Relaxed structures from a DFT study of the reaction O-H* + SnI4 → O-SnI3* + HI (first ligand exchange) on hydroxylated monoclinic HfO2(-111), with 2.3 terminal OH and 2.3 bridging OH per nm²

They can include metastable forms, forms that only their symmetry keeps from distorting, and reference structures, such as a clean host or a free molecule. Many lattices were held, and may come from another functional. Learned potentials proposed many of the starting structures, and made any amorphous part.

A slab (12 H, 36 Hf, 4 I, 78 O and 1 Sn atoms), relaxed in r2SCAN+rVV10 with the first 45 atoms held:
131
Lattice="11.8704 0 0 -4.9449 11.0328 0 0 0 27.5" pbc="T T F"
H 5.751 0.775 6.004
H 0.148 4.439 6
H 6.411 8.122 6.001
O 6.536 0.742 6.556
O 0.933 4.409 6.553
O 7.196 8.091 6.554
H 7.313 2.317 6.789
H 1.708 5.995 6.787
H -3.897 9.674 6.787
O 7.827 3.063 7.194
O 2.221 6.74 7.193
O -3.384 10.418 7.194
O 10.59 0.437 7.717
O 4.985 4.115 7.717
O -0.62 7.793 7.717
O 4.18 0.523 7.891
O -1.425 4.201 7.891
O 4.84 7.878 7.891
O 1.743 1.992 8.309
Hf 9.5 2.307 8.263
O 8.008 5.67 8.308
Hf 3.895 5.984 8.263
O 2.403 9.348 8.307
Hf -1.71 9.662 8.263
Hf 6.26 0.164 8.485
O 8.253 0.694 8.528
Hf 3.756 2.563 8.468
Hf 0.655 3.841 8.484
O 2.648 4.372 8.528
Hf -1.849 6.241 8.467
Hf 6.92 7.519 8.484
O -2.957 8.05 8.527
Hf 4.416 9.918 8.467
Hf 0.508 0.409 8.787
Hf 6.774 4.087 8.787
Hf 1.168 7.764 8.787
O 5.817 2.116 9.188
O 0.213 5.793 9.187
O 6.478 9.47 9.187
O -0.556 2.245 9.378
O 5.71 5.923 9.378
O 0.104 9.6 9.378
O 8.502 3.201 9.728
O 2.897 6.879 9.728
O -2.708 10.556 9.728
O 3.703 2.767 10.432
O -1.908 6.447 10.432
O 4.363 10.129 10.44
O 6.617 0.148 10.795
O 1.007 3.827 10.774
O 7.271 7.517 10.79
O 0.207 0.295 10.942
O 6.472 3.976 10.938
O 0.862 7.658 10.939
Hf 5.499 1.978 11.292
Hf -0.112 5.653 11.286
Hf 6.138 9.343 11.301
Hf -0.269 2.28 11.539
Hf 5.996 5.961 11.543
O 4.223 0.415 11.597
O -1.385 4.089 11.594
O 4.881 7.767 11.603
Hf 0.388 9.64 11.565
O 9.629 1.676 11.69
O 4.025 5.364 11.68
O -1.595 9.039 11.684
Hf -2.688 10.861 11.746
Hf 8.512 3.489 11.751
Hf 2.901 7.175 11.751
Hf 8.367 0.109 12.008
Hf 2.757 3.801 11.972
Hf -2.85 7.465 11.978
O 1.772 1.802 12.339
O 8.029 5.473 12.342
O 2.419 9.153 12.353
O 7.239 1.945 12.512
O 1.627 5.629 12.487
O -3.976 9.313 12.525
O 4.55 3.004 12.833
O -1.068 6.672 12.831
O 5.2 10.317 12.88
O -0.268 2.574 13.558
O 6.005 6.258 13.582
O 0.36 9.908 13.599
O 8.804 3.541 13.909
O 3.199 7.186 13.902
O -2.381 10.892 13.92
O 2.429 3.679 14.059
O -3.195 7.335 14.081
O 3.086 11.012 14.101
Hf 1.471 1.708 14.484
Hf 7.744 5.355 14.491
Hf 2.112 9.035 14.494
O -0.01 5.069 14.728
Hf -3.625 9.323 14.698
O 5.588 1.395 14.768
Hf 7.589 1.931 14.799
Hf 4.493 3.226 14.794
Hf 1.985 5.608 14.793
Hf -1.109 6.874 14.793
O 0.241 0.115 14.899
O 6.294 8.761 14.879
Hf 5.143 10.572 14.878
Hf -1.259 3.474 15.031
O 6.507 3.77 14.961
Hf 4.993 7.15 15.045
O 0.897 7.442 14.985
Hf -0.603 10.85 15.121
O 9.658 1.592 15.366
O 4.057 5.258 15.398
O -1.559 8.878 15.359
O 3.255 1.708 15.525
O 3.905 8.973 15.529
O -2.348 5.34 15.57
O 0.419 2.709 16.082
O 6.658 6.312 16.099
O 1.128 10.06 16.08
H 0.935 3.455 16.495
H 1.637 10.797 16.509
O 7.315 1.357 16.734
O 1.694 5.006 16.712
H 7.131 6.728 16.834
H -2.62 8.897 16.829
O -3.571 9.148 16.848
H 8.085 1.362 17.312
H 2.464 4.987 17.289
I 5.513 10.586 18.083
I -1.3 10.958 18.383
Sn -3.816 9.805 18.859
I 8.17 7.166 19.529
I -4.04 10.947 21.349

A slab (11 H, 36 Hf, 3 I, 78 O and 1 Sn atoms), relaxed in r2SCAN+rVV10 with the first 45 atoms held:
129
Lattice="11.8704 0 0 -4.9449 11.0328 0 0 0 27.5" pbc="T T F"
H 5.751 0.775 6.004
H 0.148 4.439 6
H 6.411 8.122 6.001
O 6.536 0.742 6.556
O 0.933 4.409 6.553
O 7.196 8.091 6.554
H 7.313 2.317 6.789
H 1.708 5.995 6.787
H -3.897 9.674 6.787
O 7.827 3.063 7.194
O 2.221 6.74 7.193
O -3.384 10.418 7.194
O 10.59 0.437 7.717
O 4.985 4.115 7.717
O -0.62 7.793 7.717
O 4.18 0.523 7.891
O -1.425 4.201 7.891
O 4.84 7.878 7.891
O 1.743 1.992 8.309
Hf 9.5 2.307 8.263
O 8.008 5.67 8.308
Hf 3.895 5.984 8.263
O 2.403 9.348 8.307
Hf -1.71 9.662 8.263
Hf 6.26 0.164 8.485
O 8.253 0.694 8.528
Hf 3.756 2.563 8.468
Hf 0.655 3.841 8.484
O 2.648 4.372 8.528
Hf -1.849 6.241 8.467
Hf 6.92 7.519 8.484
O -2.957 8.05 8.527
Hf 4.416 9.918 8.467
Hf 0.508 0.409 8.787
Hf 6.774 4.087 8.787
Hf 1.168 7.764 8.787
O 5.817 2.115 9.188
O 0.213 5.793 9.187
O 6.478 9.47 9.187
O -0.555 2.245 9.378
O 5.71 5.923 9.378
O 0.105 9.6 9.378
O 8.502 3.201 9.728
O 2.897 6.879 9.728
O -2.708 10.556 9.728
O 3.697 2.755 10.432
O -1.906 6.448 10.438
O 4.359 10.12 10.434
O 6.605 0.147 10.783
O 1.005 3.824 10.783
O 7.277 7.506 10.79
O 0.207 0.294 10.937
O 6.475 3.98 10.937
O 0.864 7.658 10.94
Hf 5.493 1.975 11.288
Hf -0.12 5.66 11.3
Hf 6.152 9.334 11.293
Hf -0.27 2.275 11.536
Hf 5.997 5.961 11.538
O 4.226 0.411 11.63
O -1.382 4.088 11.611
O 4.883 7.772 11.609
Hf 0.385 9.635 11.571
O 9.622 1.684 11.666
O 4.017 5.366 11.665
Hf 2.902 7.179 11.746
O -1.588 9.031 11.677
Hf 8.51 3.493 11.752
Hf -2.693 10.84 11.756
Hf 8.357 0.123 11.977
Hf 2.756 3.801 11.967
Hf -2.839 7.463 12.001
O 1.771 1.781 12.354
O 8.039 5.477 12.361
O 2.413 9.163 12.351
O 7.23 1.945 12.498
O 1.632 5.633 12.493
O -3.973 9.304 12.511
O 4.557 3.019 12.824
O 5.204 10.37 12.835
O -1.055 6.666 12.862
O -0.282 2.537 13.563
O 5.988 6.217 13.567
O 0.329 9.864 13.622
O 8.792 3.502 13.905
O 3.206 7.203 13.9
O 2.417 3.675 14.045
O -2.389 10.844 13.958
O -3.141 7.355 14.111
O 3.085 11.019 14.074
Hf 1.461 1.685 14.49
Hf 7.725 5.352 14.498
Hf 2.118 9.039 14.493
O 6.241 8.752 14.698
O 5.59 1.402 14.758
Hf 7.589 1.925 14.806
Hf 4.491 3.241 14.779
O -0.009 5.059 14.756
Hf 1.991 5.604 14.769
Hf -3.659 9.291 14.785
Hf 5.135 10.569 14.8
Hf -1.096 6.846 14.86
O 0.911 7.436 14.946
O 0.228 0.097 14.986
Hf -1.27 3.451 15.03
O 6.509 3.774 14.993
Hf 4.995 7.154 15.024
Hf -0.594 10.875 15.126
O 9.661 1.565 15.399
O 4.058 5.255 15.38
O 3.253 1.73 15.496
O -2.363 5.292 15.533
O -1.582 8.927 15.619
O 3.926 9.012 15.556
O 0.419 2.704 16.077
O 6.673 6.393 16.081
O 1.146 10.055 16.065
H 0.946 3.448 16.478
H 7.169 7.142 16.5
H 1.645 10.78 16.523
O 7.316 1.353 16.736
O 1.746 4.968 16.702
O 7.934 8.715 16.721
H 2.553 4.921 17.223
H 8.094 1.339 17.301
Sn -2.337 8.73 17.844
I -0.495 6.736 18.013
I 3.763 0.144 18.259
I -3.648 8.421 20.223

A slab (11 H, 36 Hf, 3 I, 78 O and 1 Sn atoms), relaxed in r2SCAN+rVV10 with the first 45 atoms held:
129
Lattice="11.8704 0 0 -4.9449 11.0328 0 0 0 27.5" pbc="T T F"
H 5.751 0.775 6.004
H 0.148 4.439 6
H 6.411 8.122 6.001
O 6.536 0.742 6.556
O 0.933 4.409 6.553
O 7.196 8.091 6.554
H 7.313 2.317 6.789
H 1.708 5.995 6.787
H -3.897 9.674 6.787
O 7.827 3.063 7.194
O 2.221 6.74 7.193
O -3.384 10.418 7.194
O 10.59 0.437 7.717
O 4.985 4.115 7.717
O -0.62 7.793 7.717
O 4.18 0.523 7.891
O -1.425 4.201 7.891
O 4.84 7.878 7.891
O 1.743 1.992 8.309
Hf 9.5 2.307 8.263
O 8.008 5.67 8.308
Hf 3.895 5.984 8.263
O 2.403 9.348 8.307
Hf -1.71 9.662 8.263
Hf 6.26 0.164 8.485
O 8.253 0.694 8.528
Hf 3.756 2.563 8.468
Hf 0.655 3.841 8.484
O 2.648 4.372 8.528
Hf -1.849 6.241 8.467
Hf 6.92 7.519 8.484
O -2.957 8.05 8.527
Hf 4.416 9.918 8.467
Hf 0.508 0.409 8.787
Hf 6.774 4.087 8.787
Hf 1.168 7.764 8.787
O 5.817 2.115 9.188
O 0.213 5.793 9.187
O 6.478 9.47 9.187
O -0.555 2.245 9.378
O 5.71 5.923 9.378
O 0.105 9.6 9.378
O 8.502 3.201 9.728
O 2.897 6.879 9.728
O -2.708 10.556 9.728
O 3.704 2.769 10.437
O -1.908 6.449 10.433
O 4.364 10.125 10.438
O 6.616 0.163 10.791
O 1.006 3.823 10.783
O 7.27 7.51 10.783
O 0.204 0.297 10.94
O 6.474 3.973 10.942
O 0.862 7.653 10.937
Hf 5.487 1.98 11.294
Hf -0.115 5.66 11.293
Hf 6.152 9.336 11.301
Hf -0.269 2.277 11.54
Hf 5.996 5.96 11.545
Hf 0.388 9.641 11.543
O 4.22 0.416 11.598
O -1.384 4.092 11.605
O 4.884 7.767 11.613
O 9.617 1.687 11.681
Hf 8.514 3.508 11.746
O 4.023 5.353 11.673
Hf 2.906 7.163 11.747
O -1.585 9.04 11.681
Hf -2.699 10.848 11.758
Hf 8.372 0.111 11.989
Hf 2.754 3.791 11.986
Hf -2.853 7.476 11.987
O 8.029 5.486 12.347
O 2.422 9.15 12.332
O 1.768 1.793 12.351
O 7.232 1.952 12.533
O 1.63 5.621 12.492
O -3.975 9.305 12.51
O -1.067 6.683 12.84
O 4.553 2.993 12.857
O 5.209 10.353 12.862
O -0.281 2.54 13.564
O 5.984 6.219 13.579
O 0.378 9.936 13.574
O 8.792 3.548 13.898
O 3.2 7.182 13.898
O -2.399 10.877 13.933
O 2.423 3.661 14.074
O -3.182 7.341 14.087
O 3.09 11.014 14.083
Hf 1.461 1.683 14.503
Hf 7.73 5.375 14.509
Hf 2.119 9.018 14.461
Hf 7.586 1.945 14.724
O -0.017 5.072 14.718
O 5.611 1.408 14.831
Hf 4.484 3.218 14.824
Hf 1.979 5.599 14.793
Hf -1.116 6.89 14.808
O 6.246 8.754 14.771
Hf -3.621 9.288 14.814
Hf 5.147 10.561 14.846
O 0.895 7.432 14.948
O 0.234 0.097 14.996
Hf -1.262 3.482 15.023
O 6.515 3.772 15.007
Hf 4.995 7.144 15.047
Hf -0.596 10.824 15.083
O 9.631 1.605 15.365
O 4.054 5.246 15.406
O -1.541 8.924 15.404
O 3.25 1.675 15.541
O 3.889 8.989 15.539
O -2.345 5.338 15.566
O 1.141 10.018 16.023
O 0.402 2.715 16.08
O 6.683 6.395 16.095
H 0.923 3.465 16.488
H 7.195 7.144 16.507
O 1.678 4.973 16.703
O -3.89 8.693 16.736
O 7.463 1.368 16.811
H 8.369 1.51 17.134
H 2.434 4.985 17.298
H -3.106 8.66 17.293
Sn 1.968 10.549 17.756
I 4.695 10.601 18.432
I 4.67 0.752 18.718
I 1.586 8.033 18.825

A slab (11 H, 36 Hf, 3 I, 78 O and 1 Sn atoms), relaxed in r2SCAN+rVV10 with the first 45 atoms held:
129
Lattice="11.8704 0 0 -4.9449 11.0328 0 0 0 27.5" pbc="T T F"
H 5.751 0.775 6.004
H 0.148 4.439 6
H 6.411 8.122 6.001
O 6.536 0.742 6.556
O 0.933 4.409 6.553
O 7.196 8.091 6.554
H 7.313 2.317 6.789
H 1.708 5.995 6.787
H -3.897 9.674 6.787
O 7.827 3.063 7.194
O 2.221 6.74 7.193
O -3.384 10.418 7.194
O 10.59 0.437 7.717
O 4.985 4.115 7.717
O -0.62 7.793 7.717
O 4.18 0.523 7.891
O -1.425 4.201 7.891
O 4.84 7.878 7.891
O 1.743 1.992 8.309
Hf 9.5 2.307 8.263
O 8.008 5.67 8.308
Hf 3.895 5.984 8.263
O 2.403 9.348 8.307
Hf -1.71 9.662 8.263
Hf 6.26 0.164 8.485
O 8.253 0.694 8.528
Hf 3.756 2.563 8.468
Hf 0.655 3.841 8.484
O 2.648 4.372 8.528
Hf -1.849 6.241 8.467
Hf 6.92 7.519 8.484
O -2.957 8.05 8.527
Hf 4.416 9.918 8.467
Hf 0.508 0.409 8.787
Hf 6.774 4.087 8.787
Hf 1.168 7.764 8.787
O 5.817 2.115 9.188
O 0.213 5.793 9.187
O 6.478 9.47 9.187
O -0.555 2.245 9.378
O 5.71 5.923 9.378
O 0.105 9.6 9.378
O 8.502 3.201 9.728
O 2.897 6.879 9.728
O -2.708 10.556 9.728
O 3.698 2.754 10.431
O -1.905 6.452 10.438
O 4.358 10.126 10.435
O 6.607 0.146 10.785
O 1.005 3.823 10.781
O 7.278 7.508 10.79
O 0.206 0.294 10.938
O 6.476 3.981 10.938
O 0.865 7.659 10.94
Hf 5.497 1.974 11.286
Hf -0.12 5.659 11.298
Hf 6.151 9.336 11.293
Hf -0.27 2.276 11.536
Hf 5.999 5.963 11.538
O 4.228 0.409 11.629
O -1.384 4.089 11.602
O 4.883 7.771 11.603
Hf 0.386 9.636 11.572
O 9.622 1.685 11.675
O 4.02 5.363 11.667
Hf 2.903 7.177 11.743
O -1.585 9.032 11.68
Hf 8.509 3.494 11.754
Hf -2.692 10.84 11.756
Hf 8.356 0.125 11.986
Hf 2.755 3.799 11.962
Hf -2.839 7.464 12.001
O 1.774 1.778 12.352
O 8.041 5.481 12.359
O 2.414 9.161 12.351
O 7.229 1.946 12.501
O 1.632 5.632 12.49
O -3.972 9.305 12.511
O 4.556 3.009 12.82
O 5.197 10.363 12.838
O -1.054 6.663 12.861
O -0.268 2.561 13.558
O 5.993 6.226 13.566
O 0.336 9.871 13.629
O 8.793 3.516 13.909
O 3.212 7.2 13.895
O 2.422 3.678 14.04
O -2.379 10.842 13.959
O -3.132 7.361 14.114
O 3.071 11.014 14.09
Hf 1.46 1.686 14.487
Hf 7.73 5.357 14.498
Hf 2.131 9.031 14.484
O 6.248 8.748 14.706
O 5.597 1.409 14.803
Hf 7.61 1.936 14.823
Hf 4.491 3.245 14.77
O -0.005 5.059 14.757
Hf 1.993 5.603 14.766
Hf -3.658 9.293 14.788
Hf 5.136 10.568 14.804
Hf -1.089 6.84 14.858
O 0.915 7.434 14.937
O 0.234 0.097 14.975
Hf -1.269 3.448 15.036
O 6.504 3.784 14.975
Hf 5 7.154 15.028
Hf -0.591 10.882 15.125
O 9.687 1.547 15.328
O 4.06 5.255 15.38
O 3.251 1.733 15.492
O -2.357 5.296 15.536
O -1.572 8.935 15.637
O 3.926 9.001 15.558
O 0.423 2.701 16.076
O 6.676 6.391 16.087
O 1.155 10.035 16.075
H 0.949 3.444 16.48
H 7.171 7.139 16.507
H 1.686 10.666 16.595
O 1.752 4.964 16.699
O 7.945 8.719 16.725
O 7.48 1.601 16.793
H 2.561 4.921 17.218
H 6.717 1.847 17.323
Sn -2.308 8.727 17.824
I -0.465 6.738 18.01
I 3.778 0.167 18.265
I -3.591 8.447 20.222

A slab (11 H, 36 Hf, 3 I, 78 O and 1 Sn atoms), relaxed in r2SCAN+rVV10 with the first 45 atoms held:
129
Lattice="11.8704 0 0 -4.9449 11.0328 0 0 0 27.5" pbc="T T F"
H 5.751 0.775 6.004
H 0.148 4.439 6
H 6.411 8.122 6.001
O 6.536 0.742 6.556
O 0.933 4.409 6.553
O 7.196 8.091 6.554
H 7.313 2.317 6.789
H 1.708 5.995 6.787
H -3.897 9.674 6.787
O 7.827 3.063 7.194
O 2.221 6.74 7.193
O -3.384 10.418 7.194
O 10.59 0.437 7.717
O 4.985 4.115 7.717
O -0.62 7.793 7.717
O 4.18 0.523 7.891
O -1.425 4.201 7.891
O 4.84 7.878 7.891
O 1.743 1.992 8.309
Hf 9.5 2.307 8.263
O 8.008 5.67 8.308
Hf 3.895 5.984 8.263
O 2.403 9.348 8.307
Hf -1.71 9.662 8.263
Hf 6.26 0.164 8.485
O 8.253 0.694 8.528
Hf 3.756 2.563 8.468
Hf 0.655 3.841 8.484
O 2.648 4.372 8.528
Hf -1.849 6.241 8.467
Hf 6.92 7.519 8.484
O -2.957 8.05 8.527
Hf 4.416 9.918 8.467
Hf 0.508 0.409 8.787
Hf 6.774 4.087 8.787
Hf 1.168 7.764 8.787
O 5.817 2.116 9.188
O 0.213 5.793 9.187
O 6.478 9.47 9.187
O -0.556 2.245 9.378
O 5.71 5.923 9.378
O 0.104 9.6 9.378
O 8.502 3.201 9.728
O 2.897 6.879 9.728
O -2.708 10.556 9.728
O 3.696 2.755 10.432
O -1.906 6.448 10.438
O 4.359 10.12 10.434
O 6.605 0.147 10.783
O 1.005 3.823 10.782
O 7.277 7.507 10.79
O 0.208 0.294 10.937
O 6.476 3.98 10.937
O 0.864 7.658 10.94
Hf 5.493 1.975 11.288
Hf -0.119 5.66 11.299
Hf 6.153 9.334 11.293
Hf -0.27 2.275 11.536
Hf 5.997 5.961 11.538
O 4.226 0.411 11.63
O -1.382 4.088 11.609
O 4.884 7.772 11.608
Hf 0.385 9.636 11.571
O 9.623 1.683 11.667
O 4.018 5.366 11.665
Hf 2.902 7.18 11.745
O -1.588 9.032 11.677
Hf 8.51 3.493 11.751
Hf -2.693 10.84 11.756
Hf 8.358 0.123 11.977
Hf 2.756 3.801 11.966
Hf -2.839 7.464 12.001
O 1.772 1.78 12.354
O 8.039 5.477 12.36
O 2.413 9.163 12.351
O 7.231 1.946 12.497
O 1.632 5.633 12.492
O -3.973 9.304 12.512
O 4.557 3.02 12.823
O 5.205 10.369 12.836
O -1.056 6.666 12.861
O -0.281 2.538 13.563
O 5.99 6.22 13.566
O 0.329 9.865 13.621
O 8.793 3.503 13.905
O 3.208 7.203 13.899
O 2.418 3.675 14.044
O -2.389 10.844 13.959
O -3.14 7.356 14.111
O 3.085 11.02 14.074
Hf 1.461 1.685 14.49
Hf 7.726 5.353 14.497
Hf 2.118 9.04 14.492
O 6.243 8.752 14.701
O 5.59 1.403 14.754
Hf 7.591 1.926 14.804
Hf 4.492 3.24 14.778
O -0.007 5.059 14.754
Hf 1.993 5.604 14.767
Hf -3.658 9.291 14.787
Hf 5.136 10.569 14.801
Hf -1.094 6.845 14.858
O 0.912 7.436 14.94
O 0.229 0.098 14.986
Hf -1.269 3.453 15.03
O 6.51 3.775 14.993
Hf 4.996 7.155 15.024
Hf -0.593 10.877 15.126
O 9.662 1.567 15.397
O 4.059 5.256 15.378
O 3.254 1.73 15.496
O -2.362 5.293 15.534
O -1.58 8.926 15.619
O 3.926 9.012 15.555
O 0.42 2.705 16.077
O 6.674 6.392 16.081
O 1.147 10.057 16.065
H 0.947 3.45 16.477
H 7.17 7.141 16.499
H 1.646 10.783 16.522
O 7.312 1.353 16.733
O 1.749 4.968 16.699
O 7.938 8.712 16.723
H 2.556 4.92 17.221
H 8.084 1.343 17.306
Sn -2.328 8.72 17.84
I -0.468 6.742 18.004
I 3.75 0.144 18.262
I -3.615 8.38 20.228
